r2SCAN+rVV10 predicts that a Pm-3m TmAu(111)/Pnma GeS(100) stack has a minimum distance across the interface d_min of 2.53 Å and an interfacial dipole of -1.54 eV.
HSE06 with r2SCAN's spin-orbit shift gives PtSeTe/WSe₂ bilayer a calculated energy gap of WSe₂ of 1.72 eV and a calculated energy gap of PtSeTe of 1.13 eV.
r2SCAN+rVV10 gives I41/amd Mo2N(001) on Fm-3m NbN(100) a work of separation of 4.28 J m⁻², a minimum distance across the interface d_min of 2.12 Å and a ΔΦ (Mo₂N relative to NbN) of 0.519 eV.
r2SCAN+rVV10 with HSE06 band edges predicts that F-43m BeSe(110) grown on P-3m1 ZrSe₂(0001) has a VBO (BeSe relative to ZrSe₂) of -0.557 eV and a CBO (BeSe relative to ZrSe₂) of 1.93 eV.
r2SCAN+rVV10 with HSE06 band edges predicts that F-43m GaN(110) grown on F-43m VFeSb(110) has a VBO (GaN relative to VFeSb) of -1.49 eV and a CBO (GaN relative to VFeSb) of 0.0650 eV.
r2SCAN+rVV10 predicts that a Pnma MoGe₂(101)/Pmc2₁ AlInN₂(010) [wurtzite (10-10)] stack has a minimum distance across the interface d_min of 1.88 Å and an interfacial dipole of 0.467 eV.
HSE06 + spin-orbit coupling gives the interface of Zn₀.₄₃₇₅Mg₀.₅₆₂₅S₀.₃₁₂₅Se₀.₆₈₇₅ with Ge on Ge(110) a VBO (Zn₀.₄₃₇₅Mg₀.₅₆₂₅S₀.₃₁₂₅Se₀.₆₈₇₅ relative to Ge) of -2.14 eV, a calculated energy gap of Zn₀.₄₃₇₅Mg₀.₅₆₂₅S₀.₃₁₂₅Se₀.₆₈₇₅ of 3.13 eV and a calculated energy gap of Ge of 0.716 eV.
r2SCAN gives O2 Rb1 Sc1 (P6₃/mmc, No. 194) a crystal density of 4.61 g cm⁻³, an energy relative to competing phases of -27 meV/atom and an atomisation energy per atom of 5.55 eV/atom.
r2SCAN+rVV10 with HSE06 band edges gives I-42d MgGeP₂(001) grown on Amm2 BaTiO₃(100) a VBO (MgGeP₂ relative to BaTiO₃) of 2.92 eV and a CBO (MgGeP₂ relative to BaTiO₃) of 1.49 eV.
r2SCAN+rVV10 with HSE06 band edges predicts that Pnnm FeP2(010) on Cmce BaSiN2(010) has a VBO (FeP₂ relative to BaSiN₂) of -0.704 eV and a CBO (FeP₂ relative to BaSiN₂) of -3.23 eV.
HSE06 with r2SCAN's spin-orbit shift predicts that GeI₂/HfSSe bilayer has a calculated energy gap of HfSSe of 1.41 eV and a calculated energy gap of GeI₂ of 2.66 eV.
r2SCAN predicts that cubic InN has a compression modulus of 139 GPa. In experiments on InN (wurtzite, P63mc), the bulk modulus is 126 GPa.
r2SCAN+rVV10 with HSE06 band edges gives Fm-3m PbS(100) grown on I4/mmm K₂UO₄(001) a VBO (PbS relative to K₂UO₄) of 1.74 eV and a CBO (PbS relative to K₂UO₄) of -1.10 eV.
r2SCAN+rVV10 predicts that Rh(111) on LaGaO3(120) (orthorhombic perovskite structure) has an interface distance d_int of 1.87 Å.
r2SCAN+rVV10 predicts that Fm-3m Fe3Si(110) on P63/m Si3N4(10-10) has a minimum distance across the interface d_min of 1.92 Å and an interfacial dipole of -0.722 eV.
HSE06 + spin-orbit coupling predicts that the interface of Ga0.5Al0.5Sb with AlSb on Ga0.5Al0.5Sb(001) has a CBO (AlSb relative to Ga0.5Al0.5Sb) of 0.0849 eV, a VBO (Ga0.5Al0.5Sb relative to AlSb) of 0.226 eV, a calculated energy gap of Ga0.5Al0.5Sb of 1.19 eV and a calculated energy gap of AlSb of 1.50 eV.
r2SCAN predicts that ordered ZnSn₀.₅Si₀.₅N₂ (Pmn2₁, No. 31) has a net spin moment of 0.0 μB/atom.
HSE06 with r2SCAN's spin-orbit shift gives BiOCl/W₀.₅Mo₀.₅S₂ bilayer a calculated energy gap of W0.5Mo0.5S2 of 2.05 eV and a calculated energy gap of BiOCl of 3.51 eV.
r2SCAN+rVV10 gives a Fm-3m SnF₃(110)/F-43m TbNiSb(110) stack, coincidence cell 2 a work of separation of 2.02 J m⁻², a minimum distance across the interface d_min of 2.15 Å and an interfacial dipole of 1.65 eV.
r2SCAN predicts that Be₃Hf deposited on a-ZrO₂ (remark: a learned potential made the glass; this method failed a lab check: effective work function on HfO₂) has an eWF of 3.67 eV.
r2SCAN+rVV10 with HSE06 band edges gives a P2₁/c Co₂Al₉(101) contact to P-3m1 CaMg₂As₂(0001) (remark: this method failed a lab check: a barrier's change between two metals on one substrate) an Ec − EF at the interface of 0.878 eV and an EF − Ev at the interface of 0.965 eV.
r2SCAN+rVV10 gives a Cmcm Pd₃S(001)/C2/m Al₂O₃(100) stack (remark: this method failed a lab check: work of separation) a work of separation of 0.811 J m⁻².
HSE06 with r2SCAN's spin-orbit shift predicts that TiNBr/WSi₂N₄ bilayer (remark: unreliable, as it has next to no gap) has a calculated energy gap of WSi₂N₄ of 2.73 eV and a calculated energy gap of TiNBr of 1.60 eV.
r2SCAN+rVV10 gives a C2/m TaSb₂(001)/Fm-3m Rb₂O(100) stack, coincidence cell 2 (remark: this method failed a lab check: work of separation) a work of separation of 0.905 J m⁻².
r2SCAN+rVV10 predicts that a R-3m RbSmSe₂(0001)/P6₃/mmc MoTe₂(0001) stack, coincidence cell 2 has a work of separation of 0.269 J m⁻², a minimum distance across the interface d_min of 3.60 Å and an interfacial dipole of -2.72 eV.
r2SCAN+rVV10 predicts that a P-1 HfZrO₄(001) [baddeleyite (001)]/I-43d Bi₄Ge₃O₁₂(100) stack has a work of separation of 1.42 J m⁻², a minimum distance across the interface d_min of 1.75 Å and an interfacial dipole of -0.309 eV.
r2SCAN+rVV10 with HSE06 band edges predicts that R-3m CuGaO2(01-12) on Fm-3m PbSe(100) has a VBO (CuGaO₂ relative to PbSe) of -0.558 eV and a CBO (CuGaO₂ relative to PbSe) of 1.57 eV.
r2SCAN+rVV10 gives a P-3m1 Ba₅Nb₄O₁₅(0001)/P6₃/mmc MoSe₂(0001) stack a work of separation of 0.386 J m⁻², a minimum distance across the interface d_min of 3.43 Å and an interfacial dipole of -0.498 eV.
r2SCAN with HSE06 band edges gives Nb3Mo on amorphous Al2O3 (remark: a learned potential made the glass; doubtful) an EF − Ev at the interface of 4.54 eV.
r2SCAN+rVV10 predicts that a Pm-3m CoGa(110)/Pn-3m Ag₂O(110) stack has a minimum distance across the interface d_min of 1.89 Å and an interfacial dipole of 0.494 eV.
r2SCAN+rVV10 with HSE06 band edges gives P21/m V2O5(001) on P63mc InN(0001)A a VBO (V₂O₅ relative to InN) of -1.10 eV and a CBO (V₂O₅ relative to InN) of 1.05 eV.
r2SCAN+rVV10 predicts that P63/mmc InGaO3(0001) on Pnma GeS(100) has a work of separation of 0.514 J m⁻², a minimum distance across the interface d_min of 1.75 Å and an interfacial dipole of -0.890 eV.